Computed values

strontium calcium telluride (SrCaTe₄) (space group #125) | HSE06 | volume: 33.1 Å³ per atom